Task: estimate the PBEsol result for rhombohedral CoFe (112̄0) in No. 166 (6.2 Å film) (remark: doubtful).
Answer: DOS within ~0.2 eV of EF 1.203 states/eV per atom and spin polarization near EF -73.78 %

Task: estimate the AM05 result for cubic Cu₃Ni (111) in No. 221 (8.2 Å film).
Answer: DOS within ~0.2 eV of EF 0.510 states/eV per atom

Q: What does rev-vdW-DF2 give for monoclinic FeNbO₂Se₂ in No. 10?
A: The DOS within ~0.2 eV of EF is 0.571 states/eV per atom, the spin polarization near EF is -33.52 % and the maximum atom-resolved spin moment is 2.856 μB.

Task: estimate the PBEsol result for a (0001) film of Zn (about 7 Å thick, with Ga for the outermost Zn).
Answer: DOS within ~0.2 eV of EF 0.426 states/eV per atom

Task: estimate the PBE+D3(BJ) result for half-Heusler magnesium silver antimonide (110) (6.9 Å film).
Answer: DOS within ~0.2 eV of EF 0.227 states/eV per atom

Task: estimate the PBE result for a (010)-oriented slab of ordered Ba₀.₅Sr₀.₅ (about 13 Å thick ({110} on the underlying cubic axes), with Ca for the outermost Ba).
Answer: DOS within ~0.2 eV of EF 1.216 states/eV per atom

Q: What does PBEsol give for orthorhombic Ti₂CuAl (110) in No. 47 (7.0 Å film)?
A: The DOS within ~0.2 eV of EF is 1.179 states/eV per atom.

Task: estimate the PBE result for the (110) surface of HfTiGe2Si2 in F222 (8.6 Å film).
Answer: DOS within ~0.2 eV of EF 0.597 states/eV per atom

Q: What does optB88-vdW give for tetragonal LaIrP (110) in No. 109 (5.8 Å film)?
A: The DOS within ~0.2 eV of EF is 0.498 states/eV per atom.

Q: What does PBEsol give for tetragonal BaMn₂P₂ (101) in No. 139 (10.8 Å film)?
A: The DOS within ~0.2 eV of EF is 0.693 states/eV per atom, the spin polarization near EF is -38.06 % and the maximum atom-resolved spin moment is 2.561 μB.

Q: What does PBE give for corundum-type vanadium(III) oxide (0001) in No. 167 (7.2 Å film)?
A: The DOS within ~0.2 eV of EF is 0.553 states/eV per atom, the spin polarization near EF is 89.75 % and the maximum atom-resolved spin moment is 1.773 μB.

Task: estimate the PBE result for hexagonal close-packed palladium (101̄0) (14.4 Å film).
Answer: DOS within ~0.2 eV of EF 2.126 states/eV per atom

Q: What does PBE+D3 give for hexagonal gallium telluride?
A: The DOS within ~0.2 eV of EF is 0.017 states/eV per atom.

Task: estimate the rev-vdW-DF2 result for a free-standing 2D crystal of rhombohedral PbSi₄C₄Sn in No. 160 (2 layers).
Answer: DOS within ~0.2 eV of EF 0.165 states/eV per atom

Q: What does PBEsol give for AlB2-type molybdenum diboride (112̄0) (7.6 Å film)?
A: The DOS within ~0.2 eV of EF is 0.637 states/eV per atom.

Q: What does LDA give for trigonal CoNiCu₂Al₆ (112̄0) in No. 156 (4.0 Å film)?
A: The DOS within ~0.2 eV of EF is 0.698 states/eV per atom.

Task: estimate the r²SCAN result for D023 zirconium trialuminide (100) in No. 139 (6.0 Å film).
Answer: DOS within ~0.2 eV of EF 0.627 states/eV per atom

Task: estimate the LDA result for C54 titanium digermanide (100) in No. 70 (6.3 Å film).
Answer: DOS within ~0.2 eV of EF 0.909 states/eV per atom

Q: What does PBE give for B2 RuTi (110) in No. 221 (4.4 Å film)?
A: The DOS within ~0.2 eV of EF is 0.783 states/eV per atom.

Q: What does r²SCAN give for rhombohedral MgSnAs₂ in No. 160 (remark: doubtful)?
A: The DOS within ~0.2 eV of EF is 0.031 states/eV per atom.

Task: estimate the LDA result for trigonal RuIrCo in No. 156.
Answer: DOS within ~0.2 eV of EF 1.213 states/eV per atom, ⟨vF⟩ 4.134 10⁵ m/s, spin polarization near EF -5.39 % and maximum atom-resolved spin moment 1.244 μB

Task: estimate the rev-vdW-DF2 result for rhombohedral CuAlPBr in No. 160.
Answer: DOS within ~0.2 eV of EF 0.427 states/eV per atom and ⟨vF⟩ 5.040 10⁵ m/s

Task: estimate the optB88-vdW result for a free-standing 2D crystal of monoclinic WMoS₂Te₂ in No. 6 (2 layers).
Answer: DOS within ~0.2 eV of EF 0.250 states/eV per atom

Task: estimate the r2SCAN+rVV10 result for the (100) surface of Hf3ZrN4 in Imm2 (6.3 Å film).
Answer: DOS within ~0.2 eV of EF 0.513 states/eV per atom